First-principles data

With r2SCAN meta-GGA, we obtain for ordered Cd0.2Zn0.8Se0.2Te0.8 (R3m) ((10-10) biaxial strain, ε_∥ = +2.4%, ε_⊥ = 0) a strain-induced change in total energy of 11.43 meV/atom and a mean biaxial stress (tension positive) of 2.523 GPa. With GFN1-xTB (tight binding), we obtain for dhcp palladium (under uniaxial strain of -1.6% in the [11-20] direction) a strain-induced change in total energy of -0.793 meV/atom and an applied uniaxial stress (σ > 0 for tension) of -0.426 GPa. Calculations on Al2NP (P3m1) ((0001)-plane biaxial strain: +0.5%) with DFT (PBEsol) yield a strain-induced change in total energy of 0.451 meV/atom and a mean biaxial stress (tension positive) of 1.016 GPa. Calculations on ordered Al0.5In0.5O (I4mm) (under uniaxial strain of +1% in the [110] direction) with DFT (PBEsol) yield a strain-induced change in total energy of 1.289 meV/atom and an applied uniaxial stress (σ > 0 for tension) of 2.646 GPa. Calculations on Mg2ZnO3 (Immm) (+1.6% uniaxial strain along [001]) with r2SCAN meta-GGA yield a strain-induced change in total energy of 2.059 meV/atom and an applied uniaxial stress (σ > 0 for tension) of 4.404 GPa. Calculations on Heusler ScCo2Sn ((001)-plane biaxial strain: +1.5%) with PET-OMat-S (machine-learned potential) yield a strain-induced change in total energy of 4.828 meV/atom and a mean biaxial stress (tension positive) of 3.379 GPa. With DFT (PBEsol), we obtain for Ga4C3 (R-3m) ((0001) biaxial strain, ε_∥ = +1.6%, ε_⊥ = 0) a strain-induced change in total energy of 8.059 meV/atom and a mean biaxial stress (tension positive) of 6.335 GPa. Calculations on lanthanum diselenide (Immm) ((010)-plane biaxial strain: +2.25%) with optB88-vdW yield a strain-induced change in total energy of 6.927 meV/atom and a mean biaxial stress (tension positive) of 1.652 GPa. With r²SCAN+D3(BJ), we obtain for ordered AuBr0.5I0.5 (P-421m) (under uniaxial strain of -1% in the [110] direction) a strain-induced change in total energy of 0.183 meV/atom and an applied uniaxial stress (σ > 0 for tension) of -0.202 GPa. With r2SCAN meta-GGA, we obtain for AlBN2 (Pmc21) ((100)-plane biaxial strain: -2.4%) a strain-induced change in total energy of 20.96 meV/atom and a mean biaxial stress (tension positive) of -17.34 GPa. With r²SCAN+SOC, we obtain for Mg2Pd3Sb (P-3m1) ((0001) biaxial strain, ε_∥ = +2.4%, ε_⊥ = 0) (remark: doubtful) a strain-induced change in total energy of 14.82 meV/atom. With MACE-MPA-0+D3(BJ) (machine-learned potential), we obtain for CdI2-type silicon(IV) sulfide (P-3m1) ((0001)-plane biaxial strain: -1.5%) a strain-induced change in total energy of 8.141 meV/atom and a mean biaxial stress (tension positive) of -4.991 GPa. With Stillinger-Weber (force field), we obtain for Cd2Hg2ZnSe5 (Cm) (+0.75% biaxial strain in the (001) plane) a strain-induced change in total energy of 0.868 meV/atom and a mean biaxial stress (tension positive) of 0.684 GPa. Calculations on calcium indium oxide (Fd-3m) ((001)-plane biaxial strain: -2.4%) with r2SCAN meta-GGA yield a strain-induced change in total energy of 6.085 meV/atom and a mean biaxial stress (tension positive) of -2.917 GPa. With TM, we obtain for NaBC (P63/mmc) ((0001)-plane biaxial strain: +1.5%) a strain-induced change in total energy of 6.983 meV/atom and a mean biaxial stress (tension positive) of 7.771 GPa. Calculations on ordered GaP0.4As0.4Sb0.2 (R3m) ((10-10)-plane biaxial strain: +0.5%) with PET-OMAD-S (machine-learned potential) yield a strain-induced change in total energy of 0.455 meV/atom and a mean biaxial stress (tension positive) of 0.642 GPa. Calculations on HfZrN2O (I4mm) (under uniaxial strain of +0.5% in the [110] direction) with r2SCAN meta-GGA yield a strain-induced change in total energy of 0.301 meV/atom and an applied uniaxial stress (σ > 0 for tension) of 1.214 GPa. Calculations on ordered In0.6Ga0.4As (R3m) ((0001) biaxial strain, ε_∥ = +3%, ε_⊥ = 0) with DFT (PBEsol) yield a strain-induced change in total energy of 19.20 meV/atom and a mean biaxial stress (tension positive) of 3.685 GPa. Calculations on Hf3Si2 (P4/mbm) ((110)-plane biaxial strain: -1%) with MACE-MPA-0 (machine-learned potential) yield a strain-induced change in total energy of 3.128 meV/atom and a mean biaxial stress (tension positive) of -2.865 GPa. With r2SCAN meta-GGA, we obtain for Li2TaBiO6 (R3) (+1.5% biaxial strain in the (0001) plane, other dimensions held) a strain-induced change in total energy of 4.195 meV/atom and a mean biaxial stress (tension positive) of 3.947 GPa. With SevenNet-l3i5 (machine-learned potential), we obtain for palladium(II) selenate (C2/c) (under uniaxial strain of +2.4% in the [100] direction) a strain-induced change in total energy of 0.532 meV/atom and an applied uniaxial stress (σ > 0 for tension) of 0.440 GPa. Calculations on zinc telluride ([111] axis strained by +1.6%, remaining dimensions unchanged) with bond-order (force field) yield a strain-induced change in total energy of 1.944 meV/atom and an applied uniaxial stress (σ > 0 for tension) of 1.391 GPa. Calculations on YAlO3 (Imma) (-2% uniaxial strain along [100]) with PET-MAD-S 1.6 (machine-learned potential) yield a strain-induced change in total energy of 4.710 meV/atom and an applied uniaxial stress (σ > 0 for tension) of -7.574 GPa. With optB88-vdW, we obtain for Sr6Bi3IBr2 (C2/m) (+1.5% biaxial strain in the (001) plane) a strain-induced change in total energy of 2.494 meV/atom and a mean biaxial stress (tension positive) of 0.658 GPa.